1. monoclinic TiTlSe$_2$ [C2/c, #15]: r2SCAN Tl-site bond length averaged over the 8 nearest neighbours 3.588 Å